DFT results

Crystal; Symmetry; Case; Theory; Remark; Result
SiO2; P3_121, No. 152; α-quartz phase, sheared on the (0001) plane in the [-12-10] direction, remaining stresses relaxed to zero; r2SCAN meta-GGA; the indices depend on the axes' setting, which may be turned 180° about c from the usual one; "volume change (at 1.4% shear strain) 0.0 %; volume change (at 3.5% shear strain) 0.1 %; volume change (at 7% shear strain) 0.3 %; volume change (at 10.5% shear strain) 0.5 %"
V2AlC; P6_3/mmc, No. 194; H_i diffusion; r2SCAN meta-GGA; not checked against measurements; "migration barrier for diffusion within the (001) plane (without zero-point energy) 0.40 eV; migration barrier for diffusion within the (001) plane (with zero-point energy) 0.44 eV"
ruthenium impurity at the CSL Σ5 (210)[001] symmetric tilt boundary in fcc copper; -; 1 solute atom per 0.86 nm²; r2SCAN meta-GGA; not checked against measurements; free-surface segregation energy from a substitutional site in bulk Cu (negative if bound) (solute left where the cleavage finds it) 0.79 eV
W (110), bare; -; "reaction [CH3S]* + Hf(NMe2)4 → NMe2* + [CH3S]Hf(NMe2)3 (Hf(NMe2)4 = tetrakis(dimethylamido)hafnium) at a full inhibitor layer of methanethiol (bound by MeSH → CH3S* + ½ H2; 8.1 per nm²), lateral cell area 1.48 nm², under 10 Pa of gas"; transition-state theory on rev-vdW-DF2//r2SCAN+rVV10; "not checked against measurements; from a constrained structure, not a true saddle; the final products' energy is unknown; with estimated vibrations"; "log10 of the net rate per site in s⁻¹, ignoring competing reactions (150 °C) -62.9; log10 of the net rate per site in s⁻¹, ignoring competing reactions (250 °C) -52.2; log10 of the net rate per site in s⁻¹, ignoring competing reactions (350 °C) -44.9"
amorphous ternary oxide containing indium and gallium in a mole ratio of 2 to 1; -; "O atom (bonded to 2 In and 2 Ga; 3.48 Å from the defect) at interstitial H (charge +1; as a hydroxyl; nearest metals Ga at 2.4 Å, In at 2.4 Å, Ga at 2.6 Å, Ga at 2.6 Å and In at 2.8 Å)"; r2SCAN meta-GGA; "such values missed their lab check; a learned potential made the glass; includes a lasting rearrangement of the glass"; "quadrupole coupling C_Q of ¹⁷O 2.39 MHz; field-gradient asymmetry η 0.72"
reaction Al(CH3CH(CH2)CH3)(CH3CH(CH3)O)* → Al(CH3CH(CH2)CH3)* + CH3CH(CH3)O* on Al-terminated γ-TiAl(110); -; -; rev-vdW-DF2; this method missed its lab check; activation barrier from the adsorbed reactant 0.58 eV
monoclinic HfO2; P21/c; In on Hf's site next to a vacancy of O, charge 0, spin 1/2, on the O site with 3 Hf at a mean 2.08 Å, about C1 symmetry, nucleus: Hf with 6 O at 1.99 to 2.22 Å, 3.26 Å from the atom with the most spin; r2SCAN on HSE06 geometries; this charge is never the stable one; net spin on the atom (in its Voronoi cell) 0.102 electrons
free-standing Hf0.5Zr0.5O2 slab (parent phase: polar orthorhombic Pca21, orientation: (010), cation layers: 6); -; polar axis c, Hf and Zr in alternate planes, in-plane lattice relaxed, with areas as cut, bare; one-shot HSE06 on r2SCAN+rVV10 orbitals and geometries; "not checked against measurements; the k-mesh can miss a band edge"; electron affinity (from the bulk band edge, mean of both faces) 2.77 eV
reaction Ru(chd)(CO)3* → Ru(chd)(CO)2* + CO* on Al-terminated RuAl(100); -; chd: 1,3-cyclohexadiene; rev-vdW-DF2; "this method puts whole depositions too far uphill; an adsorbed state has a lower form, perhaps behind a barrier"; reaction energy (each species adsorbed separately) -1.32 eV
aqueous cleavage of the Si-H bond of SiH-H on an edge of a ten-atom cage cut from silicon and capped with H, as on a (100) face (a cluster model of silicon) by HF2⁻; -; 3 added explicit waters, c(etchant) = 1 mol/L, along the associative path; r2SCAN-D4/SMD//B3LYP-D4; "this method missed its lab check; the change with temperature is unreliable; a structure keeps a stray imaginary mode; the vibrations don't confirm a saddle; B3LYP-D4 and ωB97M-V disagree, so the saddle may be misplaced"; log10 of the Eyring rate per bond in s⁻¹ (80 °C, 1 mol/L of etchant) -4.3
Pd2Si; P-62m; randomly placed Si vacancies, 5.8 per 100 lattice sites, or 17% of the Si sites, atoms at rest, averaged over directions; r2SCAN + Kubo-Greenwood on PBEsol geometries; "not checked against measurements; part may come from the host's own distortion; many defects may have changed form on relaxing; a cell changed shape, which a film might not allow"; "residual resistivity 72.7 μΩ cm; residual resistivity per defect concentration 12 μΩ cm per % of sites"
amorphous InGaZnO4 (cooled at 3 K/ps); -; "Ga atom (bonded to 4 O; 3.71 Å from the defect) at an O vacancy holding one H (charge -1; as H on metal; the missing O was bonded to 2 In, 1 Ga and 1 Zn; nearest metals In at 1.3 Å, In at 2.1 Å, Ga at 2.3 Å, Zn at 2.7 Å and Ga at 3.4 Å)"; HSE06 on r2SCAN geometries; "such values missed their lab check; a learned potential made the glass; metals trap two of the electrons, and in HSE06 such forms are almost never as stable as charge +1"; quadrupole coupling C_Q of ⁷¹Ga 24.1 MHz
180-degree domain wall lying in (010) in ferroelectric Pca21 Hf0.5Zr0.5O2; -; with the tetragonal pattern reversed and the polar layers in register, which is locally Pbca, cations ordered in planes that alternate along c, at -1% biaxial strain across the polar axis; LDA on r2SCAN+rVV10 geometries; not checked against measurements; "wall energy -48.3 mJ/m²; barrier for the whole wall to move one step (with oxygen crossing the cation plane) 213.3 mJ/m²"
antipolar orthorhombic (Pbca) HfO2 with Zr on 25% of the cation sites, with the dopants filling adjacent cation planes in turn, normal to the polar phase's a axis; -; stress-free, Hf24Zr8O64 cell; DFT (PBEsol); -; "shortest edge of the pseudocubic cell 4.998 Å; middle edge of the pseudocubic cell 5.052 Å; longest edge of the pseudocubic cell 5.226 Å"
the gas-phase dissociation HfEtCl → HfEt + Cl; -; -; B2GP-PLYP-D3(BJ)//ωB97X-D3(BJ); "not checked against measurements; the spin-orbit correction may lower a closed shell slightly too much"; bond dissociation energy at 0 K 5.30 eV
amorphous ternary oxide containing indium and gallium in a mole ratio of 3 to 1; -; "Ga atom (bonded to 4 O; 3.84 Å from the defect) at an O vacancy holding one H (charge +1; as H on metal; the missing O was bonded to 4 In; nearest metals In at 2.1 Å, In at 2.2 Å, In at 2.3 Å, In at 3.0 Å and Ga at 3.3 Å)"; r2SCAN meta-GGA; "not checked against measurements; a learned potential made the glass; without the cell's charged background, about 0.2 eV higher per unit of positive charge; with the core hole its sign may differ"; "initial-state Ga 1s binding-energy shift (relative to its element's mean in the defect-free film) 0.09 eV; initial-state Ga 1s binding-energy shift (relative to the same atom without the defect) 0.07 eV"